Calculated properties

sinoite (Si2N2O), P dopant on a Si site, M_tot = 0 μ_B at q = +1, M_tot = 1 μ_B at q = 0 | HISS (remark: one charge is never the lowest (negative U)) | mass-weighted displacement ΔQ between the charge states (+1/0) 3.02 amu^½ Å | largest displacement of an atom between the charge states (+1/0) 0.50 Å
ferroelectric orthorhombic HfO2, Mg–vacancy complex (Mg(Hf)–V(O)), charge +1, spin 1/2, on the O site with 3 Hf at a mean 2.10 Å, about C1 symmetry, nucleus: Mg with 6 O at 2.05 to 2.27 Å, part of the defect, 2.24 Å from the atom with the most spin | HSE (remark: this charge is never the stable one; the electron may be partly the host's own) | quadrupole coupling eQVzz/h of ²⁵Mg -9.34 MHz | field-gradient asymmetry η 0.52 | net spin on the atom (in its Voronoi cell) -0.003 electrons | net s spin on the atom (in its PAW sphere) -0.001 electrons | net p spin on the atom (in its PAW sphere) -0.001 electrons
Ga(OH)F(H2O)–OGa(OH)2(H2O) + H3O⁺(aq) (Ga–O acid hydrolysis, Ga2O3 cluster model), 3 more waters included explicitly, 1 mol dm⁻³ etchant, proceeds by hydrolysis | ωB97M-V/SMD//B3LYP-D4 (remark: this method missed its lab check; the metal has fewer neighbors than in many solids, so may react far more easily than its film; the metal may hold too few waters; ωB97M-V's barriers on metals are below measured ones; forms with a further bridge, which can be much lower, were left out) | gas-phase electronic part of the Gibbs energy barrier at 25 °C 80.9 kJ/mol | continuum solvation part of the Gibbs energy barrier at 25 °C -29.4 kJ/mol | zero-point part of the Gibbs energy barrier at 25 °C -1.1 kJ/mol | thermal enthalpy part of the Gibbs energy barrier at 25 °C -4.4 kJ/mol | entropic (-TΔS) part of the Gibbs energy barrier at 25 °C 8.6 kJ/mol
ZrSiO4 (I41/amd), O vacancy, M_tot = 1 μ_B at q = +1, M_tot = 0 μ_B at q = 0 | DD-r²SCAN (remark: one charge is never the lowest (negative U); such values missed their lab check) | vertical emission energy if radiative (electron capture at charge +1) 2.43 eV | vertical photoionization energy (electron release from charge 0) 5.29 eV | vertical emission energy if radiative (hole capture at charge 0) 2.39 eV | vertical photoionization energy (hole release from charge +1) 5.25 eV
amorphous In-Ga-Zn oxide (In:Ga:Zn = 2:1:3), In atom (with a share of the trapped electrons; neighbours O at 2.18, 2.20, 2.27 and 2.34 Å; nearest metal Zn at 2.80 Å; 4.44 Å from the defect) at interstitial H (charge -1; as a hydroxyl; nearest metals Zn at 2.3 Å, Zn at 2.3 Å, Zn at 2.5 Å, Zn at 2.6 Å and Zn at 2.8 Å) | r²SCAN (remark: such values missed their lab check, which had only other elements; a learned potential made the glass; metals trap two of the electrons, and in HSE06 such forms are almost never as stable as charge +1; includes a lasting rearrangement of the glass) | quadrupole coupling C_Q of ¹¹⁵In -201 MHz | field-gradient asymmetry η 0.28
the reaction HCOOH* → HCO* + OH* on Rh(211) precovered with 1.7 (MeCp) per nm², 1.78 nm² cell | r²SCAN+rVV10//rev-vdW-DF2 (remark: not checked against measurements; the layer rearranges into a lower form than its reference; the layer has a lower arrangement that the search missed; the slab's lower magnetic state isn't used) | reaction energy (each species adsorbed separately) -0.72 eV
aqueous conversion of [VO(C6H6O7)(OH)(H2O)] (octahedral, singlet, ligand bound by 1 alcohol O and 2 carboxyl O, protonated at carboxyl O ×2) to [VO(C6H7O7)(OH)2] (octahedral, singlet, ligand bound by 1 alcohol OH and 2 carboxyl O, protonated at carboxyl O ×2 and coordinated alcohol O), balanced by liquid water; ligand, in any protonation state: citrate | ωB97M-V/SMD//B3LYP-D4 with 12 explicit outer waters and a learned potential's vibrations (remark: not checked against measurements; unsure by about 10 kJ/mol) | standard Gibbs energy change at 25 °C 8.0 kJ/mol
Ge (Fd-3m), interstitial nickel atom at a 30° Shockley partial dislocation, Burgers vector 1/6⟨112⟩, line along ⟨110⟩, glide plane (111), core structure: glide set, with its core atoms paired along the line, one defect per 16.1 Å of line | r²SCAN | distance from Ni to its nearest atom (at the core, charge 0) 2.36 Å | Löwdin charge of Ni (at the core, charge 0) 0.51 e | distance of its best site from the core's centre (charge 0) 1.1 Å | excess Voronoi volume of its best site in the clean core (charge 0) 4.1 %
P diffusion along the Σ = 9 (114)[1-10] symmetric tilt boundary in body-centered cubic Mo | r²SCAN (remark: this method missed its lab check) | segregation energy from its most stable site in bulk Mo (negative if bound) -2.12 eV
hydroxylated α-Al2O3(0001), with 15.3 bridging OH per nm², reaction O-H* + (O)2GaEt* → (O)3Ga* + C2H6 (later ligand exchange; following O-H* + GaEt3 → O-GaEt2* + C2H6 and then O-H* + O-GaEt2* → (O)2GaEt* + C2H6; the grafted Ga is bonded to two O and one OH of the surface), 1.37 nm² cell | RPBE//r²SCAN+rVV10 (remark: not checked against measurements) | reaction energy (to the separated products) 0.01 eV | reaction energy (to the adsorbed products, before desorption) 0.28 eV | desorption energy of the gaseous product -0.27 eV
bare (001) surface of C54-TiSi2, surface Ti atom (bonded to 8 Si, and to 2 C of the adsorbate; level with the adsorbate-free surface's top heavy atom) beside intact adsorbed C2H2, adsorbate coverage of 0.64 per nm² | r²SCAN ΔSCF on r²SCAN+rVV10 geometries (remark: its lab check passed, but had no case like this; the thin slab distorts; the surface is metastable, as it has a lower form) | core-level Ti 2p3/2 binding-energy shift (relative to the substrate's own line) 0.34 eV | initial-state part of the Ti 2p3/2 shift (relative to the substrate's own line) 0.60 eV | final-state (screening) part of the Ti 2p3/2 shift (relative to the substrate's own line) -0.26 eV
IrAl (Pm-3m), vacancy-mediated Ni diffusion, replacing aluminum, with an aluminum-site vacancy as its partner | optB86b-vdW on r²SCAN geometries (remark: not checked against measurements; activation energies built on it missed their lab check) | migration barrier (in all three dimensions) 2.67 eV | top of the highest hop in which the guest moves (above the lowest guest-vacancy pair) 2.67 eV
beta-Si3N4 (0001) surface bearing 6.0 NH2 and 6.0 NH per nm², etch step (*N)2(*NH)SiF + HF(g) + NH3(g) → (*N)(*NH)SiF2 + *NH + NH3(g) (HF breaking the Si-N back bond (to *N), with NH3 as the proton's relay), cell area 1.50 nm² | r²SCAN+rVV10 | zero-point correction to the reaction energy (from the separated reactants to the separated products) 0.12 eV
fourth transition state in the aqueous oxidation of the In-P bond of In(OH)2(H2O)-PH2 (a cluster model of InP) by H2O2, 3 further explicit waters, etchant at 1 mol/L, multistep oxidation; at this point: 2 H transfers | ωB97M-V/SMD//B3LYP-D4 | In-P Wiberg bond order (bond to the leaving group) 0.54 | intrinsic atomic orbital charge on the central In 1.40 e | intrinsic atomic orbital charge on the leaving P 0.76 e
P on C's site with added H near the interface of SiO2 on the polar faces of 4H-SiC, 3.8 Å into the 4H-SiC from interface 1, the Si face, (0001), of 4H-SiC against SiO2 | HSE (remark: one site in one model; the passivant doesn't stay bonded at the defect; not checked against measurements) | binding energy (positive if bound) relative to a free H atom (charge 0 before and after) 1.86 eV | binding energy (positive if bound) relative to a free H atom (Fermi level at the VBM of 4H-SiC) 1.41 eV | binding energy (positive if bound) relative to a free H atom (Fermi level at mid-gap of 4H-SiC) 0.28 eV | binding energy (positive if bound) relative to a free H atom (Fermi level at the CBM of 4H-SiC) 1.85 eV
amorphous In2O3, In atom (bonded to 6 O; 3.82 Å from the defect) at interstitial H (charge +1; as a hydroxyl; nearest metals In at 2.7 Å, In at 2.7 Å, In at 2.7 Å, In at 3.2 Å and In at 3.8 Å) | r²SCAN (remark: such values missed their lab check, which had only other elements; a learned potential made the glass; the structure isn't a minimum in HSE06) | quadrupole coupling C_Q of ¹¹⁵In -153 MHz | field-gradient asymmetry η 0.62
uncovered (111) face of aluminum, C atom (in C4H10AlO; bonded to 3 H and C; one of 2 alike) of the adsorbed product of the step AlMe2(OiPr) → AlMe(OiPr)* + Me*, adsorbate coverage of 0.91 per nm² | r²SCAN ΔSCF on r²SCAN+rVV10 geometries (remark: not checked against measurements; the product may have lower forms) | initial-state part of the C 1s shift (relative to C bonded to 3 H and C in gaseous AlMe2(OiPr), after adding the adsorbate-free surface's work function) 0.95 eV
La_Ti in a-Ti47N33O20, mean across local environments, one per site | r²SCAN (remark: not checked against measurements; a learned potential made the glass) | substitution energy (against bulk La and bulk Ti) 2.24 eV
hydroxylated wurtzite-phase ZnO(10-10) carrying 3.0 terminal and 3.0 bridging OH with 3.0 co-adsorbed H2O per nm², C atom (in C2H5S; bonded to 2 H, C and S) of reacted EtSH (split into C2H5S (on Zn) and H2O (with OH from the slab, with no bond to the surface)), adsorbate coverage of 0.75 per nm² | HSE06 ΔSCF on r²SCAN+rVV10 geometries (remark: its lab check passed, but had no case like this; other products may be lower) | core-level C 1s binding energy (from the vacuum level of the adsorbate-free surface, calibrated to one measured line) 289.76 eV
diamond cubic Si, C–F complex (C(Si)–F(i)), M_tot = 0 μ_B at q = +1, M_tot = 1 μ_B at q = 0 | r²SCAN (remark: one charge is never the lowest (negative U); this method missed its lab check) | transition level above valence band (+1/0) 0.68 eV | transition level below conduction band (+1/0) 0.09 eV
diffusion of the interstitial N along the coincidence interface of Al-terminated θ-CuAl2(001) with O-terminated α-quartz SiO2(0001), 3:5 surface unit cells, twist angle 15°, in-plane strain in SiO2 of 3.5% and -0.4% | r²SCAN (remark: this method missed its lab check; an idealized interface; some host atoms leave their sites in the lowest form) | segregation energy from the same defect in bulk CuAl2 (negative if bound) -1.32 eV
gaseous GaMe3(thf), name: trimethyl(tetrahydrofuran)gallium | B2GP-PLYP-D3(BJ)//ωB97X-D3(BJ) (remark: not checked against measurements; the ion is at best metastable; a dipole-bound anion wouldn't show in this basis) | adiabatic electron affinity (the anion is in loosely held pieces) -0.61 eV
hexagonal 2H-WSe2 (P63/mmc) with Se sites 2.08% occupied by Cl (6.7×10²⁰ dopants/cm³), layered bulk, neutral dopants in a periodic supercell, undoped r2SCAN+rVV10 lattice parameters, without SOC | HSE06 on r²SCAN+rVV10 geometries (remark: not checked against measurements) | dopant scattering potential for electrons (rms matrix element times cell volume, between states 0.64 Å⁻¹ apart and 0.01 eV from the band edge) 47 eV Å³
amorphous Ga-Zn-O with Ga:Zn = 5:1, O atom (bonded to 2 Ga and 1 Zn; 2.95 Å from the defect) at an O vacancy (charge +2; the missing O was bonded to 3 Ga; nearest metals Ga at 1.9 Å, Ga at 2.8 Å, Ga at 2.9 Å, Ga at 3.1 Å and Ga at 3.6 Å) | LAK on r²SCAN geometries (remark: such values missed their lab check; a learned potential made the glass; includes a lasting rearrangement of the glass) | quadrupole coupling C_Q of ¹⁷O 4.06 MHz
In-Ga-Zn oxide (amorphous, 2:1:1 metal atomic ratio), In atom (bonded to 5 O; to 6 O without the defect; 2.02 Å from the defect) at an O vacancy holding one H (charge -1; as H on metal; the missing O was bonded to 1 In, 1 Ga and 1 Zn; nearest metals Zn at 1.5 Å, Ga at 1.8 Å, In at 2.0 Å, Ga at 2.7 Å and Zn at 3.5 Å) | LAK on r²SCAN geometries (remark: such values missed their lab check, which had only other elements; a learned potential made the glass; the structure isn't a minimum in HSE06; it may ionize in a larger cell; metals trap two of the electrons, and in HSE06 such forms are almost never as stable as charge +1; the sign means little, as η is near 1) | quadrupole coupling C_Q of ¹¹⁵In -213 MHz
oxidation of the Ge–Si bond in GeH(OH)2-SiH3 (a cluster model of SiGe) by aqueous H2O2 in the presence of HCl, 3 more explicit waters, c(etchant) = 1 mol/L, etchant preassembled, oxidation in multiple steps | r²SCAN-D4/SMD//B3LYP-D4 (remark: this method missed its lab check; ωB97M-V's barriers for Ge and SiGe are far above those from measured etch rates) | Gibbs energy barrier at 25 °C (largest rise from the reactants or any minimum reached first) 63.6 kJ/mol | log10 of the Eyring rate per bond in s⁻¹ (25 °C, 1 mol/L of preassociated etchant) 1.6
gas-phase reaction Ru(C2H5)Cp(CO)2 + Si(O)(OSiH3)2 → Ru(OSi(OSiH3)2(CH2CH3))Cp(CO)2, second reactant: a molecular model of a silanone, which is an Si=O; surface modeled: silica | ωB97M-V//ωB97X-D3(BJ) | Eckart tunneling factor at the highest transition state (100 °C) 1 | Eckart tunneling factor at the highest transition state (200 °C) 1 | Eckart tunneling factor at the highest transition state (300 °C) 1 | Eckart tunneling factor at the highest transition state (400 °C) 1
gas-phase protolysis Pt(CH2CHCH2)2 + CH3C(O)OH → Pt(CH2CHCH2)(CH3C(O)O) + CH3CHCH2 | ωB97M-V//ωB97X-D3(BJ) | Eckart tunneling factor at the highest transition state (100 °C) 3.3 | Eckart tunneling factor at the highest transition state (200 °C) 2 | Eckart tunneling factor at the highest transition state (300 °C) 1.6 | Eckart tunneling factor at the highest transition state (400 °C) 1.4
the aqueous conversion of [La(C2H5O7P2)(H2O)5] (distorted dodecahedral, singlet, ligand bound by 3 phosphoryl O, protonated at alcohol O and phosphoryl O) to [La(C2H5O7P2)(H2O)7] (tricapped trigonal prismatic, singlet, ligand bound by 2 phosphoryl O, protonated at alcohol O and phosphoryl O), balanced by liquid water; ligand, in any protonation state: 1-hydroxyethane-1,1-diphosphonate | LC-ωPBE-D3(BJ)/SMD//B3LYP-D4 with no outer waters (remark: not checked against measurements) | standard Gibbs energy change at 25 °C 21.4 kJ/mol
amorphous In-Zn-O with In:Zn = 2:1, Zn atom (bonded to 4 O; to 5 O without the defect; 2.68 Å from the defect) at an O vacancy holding one H (charge +1; as H on metal; the missing O was bonded to 3 In and 1 Zn; nearest metals In at 1.9 Å, In at 2.3 Å, In at 2.3 Å, Zn at 2.7 Å and In at 3.3 Å) | LAK on r²SCAN geometries (remark: such values missed their lab check; a learned potential made the glass) | quadrupole coupling C_Q of ⁶⁷Zn 30.5 MHz
excess Cs atom in non-crystalline La2O3, E_F = (E_VBM + E_CBM)/2 | r²SCAN+rVV10 on r²SCAN geometries (remark: not checked against measurements; a learned potential made the glass) | most stable charge state 1 e
the reaction Si2H6* → 2 SiH3* on Si-terminated MnP-type RhSi(011) (axes b < a < c) precovered with 12.6 Si per nm², 1.58 nm² cell | optB88-vdW//rev-vdW-DF2 (remark: the same calculation in rev-vdW-DF2 missed its lab check on clean surfaces' barriers; the search may have missed a lower arrangement of the layer; the clean surface was searched harder than the layer; it binds differently on the clean surface; the clean surface's value is doubtful) | energy of the transition state less that on the clean surface, both relative to the gas 0.39 eV